compound & space group & system & functional & theoretical energy gap [eV] & expt. \\
\hline
MnCo2AgN & No. 123 & - & HSE & 0.00 & - \\
stannite-type Cu$_{2}$MnSnS$_{4}$ & - & biaxially strained by +1.5% in the (110) plane & GGA-PBEsol & 0.00 & unstrained Cu2MnSnS4 (stannite, I-42m): band gap 1.59 eV (direct) \\
AuS$_{2}$Cl & C222$_{1}$ & - & HSE06+D3 & 1.74 & - \\
Lu$_{2}$C$_{3}$N$_{6}$ & R32 & - & TPSSh & 4.62 & - \\
Cu$_{2}$HgSnSeTe$_{3}$ & Cm & - & r²SCAN & 0.00 & - \\
sinoite (Si$_{2}$N$_{2}$O) & - & - & HSE & 6.64 & - \\
ZnWO$_{4}$ & C2/c & - & HSE & 4.57 & - \\
Co$_{4}$Pd$_{5}$ & I4/mmm & - & DFT-LDA & 0.00 & - \\
LiSr$_{2}$CuO$_{4}$ & P4/mmm & lattice parameters set to LiSr$_{2}$AgO$_{4}$ values & mBJ & 1.53 & - \\
BaMnSO & P21/m & - & vdW-DF-C09 & 1.26 & - \\
InPO$_{4}$ & I4$_{1}$/amd & - & HSE12s & 5.53 & InPO4 (Cmcm): band gap 3.8 eV \\
Ti4GeC2S & P-6m2 & - & rMS-RPBEl & 0.00 & - \\
K$_{2}$SnTeO$_{6}$ & R3 & - & HSE & 4.39 & - \\
Y$_{3}$ScO$_{6}$ & R-3 & under uniaxial strain of +1% in the [11-20] direction & OFR2 & 4.63 & - \\
NaIBr$_{2}$ & C2/m & - & AM05 & 1.16 & - \\
HfAu2Al & P63/mmc & - & vdW-DF2 & 0.00 & - \\